Simulation summary

Within PET-OMat-S (machine-learned potential), a strontium-for-calcium substitution (Sr_Ca) in tetragonal Ca2PtZn3Ga4 in P-4m2 (1/8 substitution) is found to have a substitution energy of -0.02 eV.
Within PET-MAD-S 1.6 (machine-learned potential), rhombohedral Ca4Zn3Sn in R-3m is found to have a bulk modulus of 35 GPa.
Within r²SCAN+D3(BJ), Cd substituting for Bi in Ca4Bi2Sb in I-42d (1 in 8) is found to have a substitution energy of 0.71 eV.
The (100) surface plane of tetragonal SrAg5In in I-4m2 (slab thickness = 7.2 Å) was studied in r2SCAN, where its density of states within about 0.2 eV of the Fermi level equals 0.334 states/eV per atom.
monoclinic SrH2PbO2Br2 in Cm was studied in r2SCAN, where its volume equals 19.6 Å³/atom.
A neutral magnesium self-interstitial (Mg_i) in tetragonal ordered MgIn4.5Ga0.5 in P4/mmm (24-atom host supercell) was studied in r2SCAN, where its density of states within about 0.4 eV of the Fermi level equals 0.361 states/eV per atom.
Within PBEsol, a neutral zinc-on-scandium antisite (Zn_Sc) in rhombohedral Ca3Sc3ZnS8 in R-3m (60-atom host supercell) (remark: doubtful) is found to have a density of states within about 0.4 eV of the Fermi level of 0.221 states/eV per atom.
When ZrS2 (P-3m1) is measured, the band gap is 1.82 eV. cubic ZrS2 in Fd-3m was studied in LDA, where its calculated band gap equals 0.36 eV.
The (110) surface of Ti2CrCo in Fm-3m (8.4 Å film) was studied in r2SCAN (remark: doubtful), where its surface energy equals 1.99 J/m2.
orthorhombic SrCaIrPtSn4 in Amm2 was studied in SevenNet-l3i5 (machine-learned potential), where its volume equals 24.3 Å³/atom.
tetragonal Mn2FePdNi2 in P4mm was studied in r2SCAN, where its magnetic moment equals 2.15 μB/atom.
Within HSE06, orthorhombic SrCdH4F8 in F222 is found to have a density of 3.654 g/cm³, a mean distance to the nearest neighbour of 1.319 Å, a lattice constant a of 5.602 Å, a lattice constant b of 10.38 Å, a lattice constant c of 11.14 Å and a mean distance from Sr to its 8 nearest neighbours of 2.507 Å.